crystal, system, theory, remark, result
CHCHCCH* → CHCHC* + CH* on Rh(211), -, harmonic transition-state theory on r2SCAN+rVV10//rev-vdW-DF2, the same calculation in rev-vdW-DF2 missed its lab check on barriers; the slab's lower magnetic state isn't used, "base-10 logarithm of the forward reaction rate constant in s⁻¹ at 200 °C 5.9; base-10 logarithm of the forward reaction rate constant in s⁻¹ at 300 °C 7.1; base-10 logarithm of the forward reaction rate constant in s⁻¹ at 400 °C 7.9; log10 of the site-normalized backward rate constant in s⁻¹ at unit coverages, 300 °C 0.8"
reaction Ta((CH3)3CN)(N(CH3)2)3(NH3)* → Ta((CH3)3CN)(N(CH3)2)3* + NH3* on N-terminated ε-TaN(10-11), -, harmonic transition-state theory on RPBE//rev-vdW-DF2, -, "base-10 logarithm of the forward reaction rate constant in s⁻¹ at 200 °C 11.2; base-10 logarithm of the forward reaction rate constant in s⁻¹ at 300 °C 11.6; base-10 logarithm of the forward reaction rate constant in s⁻¹ at 400 °C 11.9; log10 of the site-normalized backward rate constant in s⁻¹ at unit coverages, 300 °C -4.6"
the reaction Ru(tmm)(CO)2* → Ru(tmm)(CO)* + CO* on Ru(10-15), tmm: trimethylenemethane, harmonic transition-state theory on optB88-vdW//rev-vdW-DF2, the same calculation in rev-vdW-DF2 missed its lab check on barriers, "base-10 logarithm of the forward reaction rate constant in s⁻¹ at 200 °C 12.0; base-10 logarithm of the forward reaction rate constant in s⁻¹ at 300 °C 12.3; base-10 logarithm of the forward reaction rate constant in s⁻¹ at 400 °C 12.5; log10 of the site-normalized backward rate constant in s⁻¹ at unit coverages, 300 °C 9.8"
the reaction COOH* → CO2* + H* on Sc/Si-terminated ScSi(010) (axes c < a < b), -, harmonic transition-state theory on rev-vdW-DF2, this method missed its lab check on barriers; the program warned about an electronic state, "base-10 logarithm of the forward reaction rate constant in s⁻¹ at 200 °C 5.1; base-10 logarithm of the forward reaction rate constant in s⁻¹ at 300 °C 6.4; base-10 logarithm of the forward reaction rate constant in s⁻¹ at 400 °C 7.3; log10 of the site-normalized backward rate constant in s⁻¹ at unit coverages, 300 °C -5.4"
SiCl₂CH₂CHCH₂* dissociation to SiClCH₂CHCH₂* + Cl* on Si-terminated IrSi(011) (cell axes ordered b < a < c), -, harmonic transition-state theory on optB88-vdW//rev-vdW-DF2, the same calculation in rev-vdW-DF2 missed its lab check on barriers; no saddle was found on the path, "base-10 logarithm of the forward reaction rate constant in s⁻¹ at 200 °C 11.9; base-10 logarithm of the forward reaction rate constant in s⁻¹ at 300 °C 12.2; base-10 logarithm of the forward reaction rate constant in s⁻¹ at 400 °C 12.4; log10 of the site-normalized backward rate constant in s⁻¹ at unit coverages, 300 °C 8.8"
SiCl₃CH₂CHCH₂* → CH₂CHCH₂* + SiCl₃* reaction on silicon-terminated MnP-type RhSi(011) (axes b < a < c), -, harmonic transition-state theory on RPBE//rev-vdW-DF2, "the reactant is unbound in this method, so this means little", base-10 logarithm of the forward reaction rate constant in s⁻¹ at 200 °C -0.8; base-10 logarithm of the forward reaction rate constant in s⁻¹ at 300 °C 1.8; base-10 logarithm of the forward reaction rate constant in s⁻¹ at 400 °C 3.6
SiCl₂I₂* → SiClI₂* + Cl* step on the Ni-terminated δ-Ni₂Si(100) slab (axes b < a < c), -, harmonic transition-state theory on rev-vdW-DF2, this method missed its lab check on barriers; the saddle is mainly another motion than the bond's breaking, base-10 logarithm of the forward reaction rate constant in s⁻¹ at 200 °C 9.9; base-10 logarithm of the forward reaction rate constant in s⁻¹ at 300 °C 10.4; base-10 logarithm of the forward reaction rate constant in s⁻¹ at 400 °C 10.8; reactive sticking coefficient at 300 °C (log10) 0.0
the reaction BBB* → B2* + B* on Al/Sc-terminated Al3Sc(111), -, harmonic transition-state theory on r2SCAN+rVV10//rev-vdW-DF2, the same calculation in rev-vdW-DF2 missed its lab check on barriers; the surface itself rearranges, base-10 logarithm of the forward reaction rate constant in s⁻¹ at 200 °C 2.6; base-10 logarithm of the forward reaction rate constant in s⁻¹ at 300 °C 4.5; base-10 logarithm of the forward reaction rate constant in s⁻¹ at 400 °C 5.8
reaction TiCpCl3* + SiCl3* → TiCpCl2* + SiCl4* on Si-terminated C54-TiSi2(111), -, harmonic transition-state theory on r2SCAN+rVV10//rev-vdW-DF2, the same calculation in rev-vdW-DF2 missed its lab check on barriers; DFT didn't follow the whole path; further bonds break past the saddle, "log10 of the forward reaction rate per site in s⁻¹ at unit coverages and 200 °C 3.9; log10 of the forward reaction rate per site in s⁻¹ at unit coverages and 300 °C 5.2; log10 of the forward reaction rate per site in s⁻¹ at unit coverages and 400 °C 6.2; log10 of the site-normalized backward rate constant in s⁻¹ at unit coverages, 300 °C 8.6"
the reaction NH3* → NH2* + H* on Mo(110) precovered with 12.5 CO per nm², 1.12 nm² cell, harmonic transition-state theory on r2SCAN+rVV10//rev-vdW-DF2, the same calculation in rev-vdW-DF2 missed its lab check on clean surfaces' barriers, base-10 logarithm of the forward reaction rate constant in s⁻¹ at 200 °C 2.3; base-10 logarithm of the forward reaction rate constant in s⁻¹ at 300 °C 4.1; base-10 logarithm of the forward reaction rate constant in s⁻¹ at 400 °C 5.4
CH₃I* dissociation to CH₃* + I* on Si-terminated PtSi(011) (cell axes ordered b < a < c), -, harmonic transition-state theory on RPBE//rev-vdW-DF2, -, "base-10 logarithm of the forward reaction rate constant in s⁻¹ at 200 °C 6.4; base-10 logarithm of the forward reaction rate constant in s⁻¹ at 300 °C 7.4; base-10 logarithm of the forward reaction rate constant in s⁻¹ at 400 °C 8.1; log10 of the site-normalized backward rate constant in s⁻¹ at unit coverages, 300 °C -12.1; reactive sticking coefficient at 300 °C (log10) -8.0"
reaction Al(EtCp)Cl2* → AlCl2* + (EtCp)* on Al/Co-terminated CoAl(110), -, harmonic transition-state theory on rev-vdW-DF2, this method missed its lab check on barriers; the program warned about an electronic state, "base-10 logarithm of the forward reaction rate constant in s⁻¹ at 200 °C 7.2; base-10 logarithm of the forward reaction rate constant in s⁻¹ at 300 °C 8.3; base-10 logarithm of the forward reaction rate constant in s⁻¹ at 400 °C 9.1; log10 of the site-normalized backward rate constant in s⁻¹ at unit coverages, 300 °C 9.2; reactive sticking coefficient at 300 °C (log10) 0.0"
Al(C₂H₅)₂(acac)* → Al(C₂H₅)₂* + acac* on NiAl(110) (Al/Ni termination), acac: acetylacetonate, harmonic transition-state theory on r2SCAN+rVV10//rev-vdW-DF2, the same calculation in rev-vdW-DF2 missed its lab check on barriers; DFT didn't follow the whole path, "base-10 logarithm of the forward reaction rate constant in s⁻¹ at 200 °C 1.1; base-10 logarithm of the forward reaction rate constant in s⁻¹ at 300 °C 3.4; base-10 logarithm of the forward reaction rate constant in s⁻¹ at 400 °C 5.0; log10 of the site-normalized backward rate constant in s⁻¹ at unit coverages, 300 °C 4.8; reactive sticking coefficient at 300 °C (log10) -5.8"
reaction Ir(EtCp)(cod)* → Ir(EtCp)* + cod* on Al/Ir-terminated IrAl(110), "cod: 1,5-cyclooctadiene", harmonic transition-state theory on rev-vdW-DF2, "this method missed its lab check on barriers; the path may rise further; only an estimate, as no saddle converged", "base-10 logarithm of the forward reaction rate constant in s⁻¹ at 200 °C 0.3; base-10 logarithm of the forward reaction rate constant in s⁻¹ at 300 °C 2.3; base-10 logarithm of the forward reaction rate constant in s⁻¹ at 400 °C 3.7; log10 of the site-normalized backward rate constant in s⁻¹ at unit coverages, 300 °C -13.1; reactive sticking coefficient at 300 °C (log10) -7.3"
dissociation of adsorbed CO₂ into adsorbed CO and O on CH-precovered Ir(111) (3.9 CH per nm²), slab cell with a surface area of 1.03 nm², harmonic transition-state theory on optB88-vdW//rev-vdW-DF2, the same calculation in rev-vdW-DF2 missed its lab check on clean surfaces' barriers, "base-10 logarithm of the forward reaction rate constant in s⁻¹ at 200 °C 2.3; base-10 logarithm of the forward reaction rate constant in s⁻¹ at 300 °C 3.7; base-10 logarithm of the forward reaction rate constant in s⁻¹ at 400 °C 4.8; log10 of the site-normalized backward rate constant in s⁻¹ at unit coverages, 300 °C 3.1; log10 of the unblocked reaction probability per gas-surface encounter at 300 °C (no blocking by the layer) -7.9"
the reaction NH2* → NH* + H* on Si-terminated Mo3Si(110), -, harmonic transition-state theory on RPBE//rev-vdW-DF2, -, "base-10 logarithm of the forward reaction rate constant in s⁻¹ at 200 °C -1.9; base-10 logarithm of the forward reaction rate constant in s⁻¹ at 300 °C 0.7; base-10 logarithm of the forward reaction rate constant in s⁻¹ at 400 °C 2.6; log10 of the site-normalized backward rate constant in s⁻¹ at unit coverages, 300 °C 4.9"
decomposition of chemisorbed or physisorbed SiHCH₂CHCH₂ to surface-bound SiCH₂CHCH₂ and H on Ni/Si-terminated NiSi(111), -, harmonic transition-state theory on r2SCAN+rVV10//rev-vdW-DF2, the same calculation in rev-vdW-DF2 missed its lab check on barriers; the surface itself rearranges; the saddle is mainly another motion than the bond's breaking, base-10 logarithm of the forward reaction rate constant in s⁻¹ at 200 °C 5.9; base-10 logarithm of the forward reaction rate constant in s⁻¹ at 300 °C 7.1; base-10 logarithm of the forward reaction rate constant in s⁻¹ at 400 °C 8.0
reaction Ru(tmm)(CO)3* → Ru(CO)3* + tmm* on Ru/Si-terminated CsCl-type RuSi(110), tmm: trimethylenemethane, harmonic transition-state theory on rev-vdW-DF2, this method missed its lab check on barriers; the saddle is mainly another motion than the bond's breaking, "base-10 logarithm of the forward reaction rate constant in s⁻¹ at 200 °C -2.5; base-10 logarithm of the forward reaction rate constant in s⁻¹ at 300 °C 0.0; base-10 logarithm of the forward reaction rate constant in s⁻¹ at 400 °C 1.8; log10 of the site-normalized backward rate constant in s⁻¹ at unit coverages, 300 °C -16.7; reactive sticking coefficient at 300 °C (log10) -12.8"
dissociation of adsorbed SiBr₂ into SiBr* and Br* on Si-terminated NbSi₂(101̄2), -, harmonic transition-state theory on optB88-vdW//rev-vdW-DF2, the same calculation in rev-vdW-DF2 missed its lab check on barriers, "base-10 logarithm of the forward reaction rate constant in s⁻¹ at 200 °C 11.7; base-10 logarithm of the forward reaction rate constant in s⁻¹ at 300 °C 11.8; base-10 logarithm of the forward reaction rate constant in s⁻¹ at 400 °C 11.9; log10 of the site-normalized backward rate constant in s⁻¹ at unit coverages, 300 °C 4.1; reactive sticking coefficient at 300 °C (log10) 0.0"
dissociation of adsorbed CH₃NH into CH₂NH* and H* on Al-terminated Al₃Ta(110), -, harmonic transition-state theory on RPBE//rev-vdW-DF2, -, "base-10 logarithm of the forward reaction rate constant in s⁻¹ at 200 °C -8.5; base-10 logarithm of the forward reaction rate constant in s⁻¹ at 300 °C -4.9; base-10 logarithm of the forward reaction rate constant in s⁻¹ at 400 °C -2.3; log10 of the site-normalized backward rate constant in s⁻¹ at unit coverages, 300 °C 7.4"
the reaction cyclo[CH(SiCl3)CHCHCHCH]* → (Cp)* + SiCl3* on Co/Si-terminated CoSi2(110), -, harmonic transition-state theory on RPBE//rev-vdW-DF2, -, "base-10 logarithm of the forward reaction rate constant in s⁻¹ at 200 °C -4.1; base-10 logarithm of the forward reaction rate constant in s⁻¹ at 300 °C -0.8; base-10 logarithm of the forward reaction rate constant in s⁻¹ at 400 °C 1.5; log10 of the site-normalized backward rate constant in s⁻¹ at unit coverages, 300 °C -3.8; reactive sticking coefficient at 300 °C (log10) -21.0"
the reaction CH3CH2CH3* → CH3CH2CH2* + H* on Al/Rh-terminated RhAl(110), -, harmonic transition-state theory on RPBE//rev-vdW-DF2, "the reactant is unbound in this method, so this means little", base-10 logarithm of the forward reaction rate constant in s⁻¹ at 200 °C 2.0; base-10 logarithm of the forward reaction rate constant in s⁻¹ at 300 °C 3.8; base-10 logarithm of the forward reaction rate constant in s⁻¹ at 400 °C 5.0
the reaction N(CH3)2* → CH3NCH2* + H* on Si-terminated HfSi(210) (axes b < c < a), -, harmonic transition-state theory on optB88-vdW//rev-vdW-DF2, the same calculation in rev-vdW-DF2 missed its lab check on barriers, "base-10 logarithm of the forward reaction rate constant in s⁻¹ at 200 °C 3.4; base-10 logarithm of the forward reaction rate constant in s⁻¹ at 300 °C 4.9; base-10 logarithm of the forward reaction rate constant in s⁻¹ at 400 °C 6.0; log10 of the site-normalized backward rate constant in s⁻¹ at unit coverages, 300 °C 8.2"
dissociation of adsorbed CH₂NH into CHNH* and H* on Al-terminated RuAl(100), -, harmonic transition-state theory on r2SCAN+rVV10//rev-vdW-DF2, the same calculation in rev-vdW-DF2 missed its lab check on barriers, "base-10 logarithm of the forward reaction rate constant in s⁻¹ at 200 °C 7.1; base-10 logarithm of the forward reaction rate constant in s⁻¹ at 300 °C 8.2; base-10 logarithm of the forward reaction rate constant in s⁻¹ at 400 °C 9.0; log10 of the site-normalized backward rate constant in s⁻¹ at unit coverages, 300 °C 10.3; reactive sticking coefficient at 300 °C (log10) 0.0"
elementary step TiI₄* + AlCl₃* → AlCl₃I* + TiI₃* on Al-terminated Al₃Ti(110), -, harmonic transition-state theory on optB88-vdW//rev-vdW-DF2, "the same calculation in rev-vdW-DF2 missed its lab check on barriers; the program warned about an electronic state; only an estimate, as no saddle converged", "log10 of the forward reaction rate per site in s⁻¹ at unit coverages and 200 °C -1.4; log10 of the forward reaction rate per site in s⁻¹ at unit coverages and 300 °C 1.1; log10 of the forward reaction rate per site in s⁻¹ at unit coverages and 400 °C 2.9; log10 of the site-normalized backward rate constant in s⁻¹ at unit coverages, 300 °C 6.1"
the reaction SiH4* + Cl* → SiH3* + HCl* on W(110), -, harmonic transition-state theory on RPBE//rev-vdW-DF2, "only an estimate, as no saddle converged", "log10 of the forward reaction rate per site in s⁻¹ at unit coverages and 200 °C -7.0; log10 of the forward reaction rate per site in s⁻¹ at unit coverages and 300 °C -3.2; log10 of the forward reaction rate per site in s⁻¹ at unit coverages and 400 °C -0.6; log10 of the site-normalized backward rate constant in s⁻¹ at unit coverages, 300 °C 11.2"
the reaction COOH* → CO2* + H* on Mo/Si-terminated tetragonal MoSi2(110), -, harmonic transition-state theory on rev-vdW-DF2, this method missed its lab check on barriers, "base-10 logarithm of the forward reaction rate constant in s⁻¹ at 200 °C 6.3; base-10 logarithm of the forward reaction rate constant in s⁻¹ at 300 °C 7.6; base-10 logarithm of the forward reaction rate constant in s⁻¹ at 400 °C 8.5; log10 of the site-normalized backward rate constant in s⁻¹ at unit coverages, 300 °C 3.3"
"loss of one H atom from adsorbed COOH to the Pt(111) surface, leaving CO₂* and H*", -, harmonic transition-state theory on rev-vdW-DF2, this method missed its lab check on barriers, "base-10 logarithm of the forward reaction rate constant in s⁻¹ at 200 °C 7.5; base-10 logarithm of the forward reaction rate constant in s⁻¹ at 300 °C 8.6; base-10 logarithm of the forward reaction rate constant in s⁻¹ at 400 °C 9.4; log10 of the site-normalized backward rate constant in s⁻¹ at unit coverages, 300 °C 5.0"
the reaction NH3* + I* → NH2* + HI* on Si-terminated TiSi(210) (axes b < c < a), -, harmonic transition-state theory on optB88-vdW//rev-vdW-DF2, the same calculation in rev-vdW-DF2 missed its lab check on barriers; a lower minimum lies just before the saddle, log10 of the forward reaction rate per site in s⁻¹ at unit coverages and 200 °C -3.0; log10 of the forward reaction rate per site in s⁻¹ at unit coverages and 300 °C -0.2; log10 of the forward reaction rate per site in s⁻¹ at unit coverages and 400 °C 1.8
adsorbed WOF₄ + adsorbed Si → adsorbed WOF₃ + adsorbed SiF on Si-terminated tetragonal WSi₂(112), -, harmonic transition-state theory on RPBE//rev-vdW-DF2, -, log10 of the forward reaction rate per site in s⁻¹ at unit coverages and 200 °C 6.6; log10 of the forward reaction rate per site in s⁻¹ at unit coverages and 300 °C 7.6; log10 of the forward reaction rate per site in s⁻¹ at unit coverages and 400 °C 8.4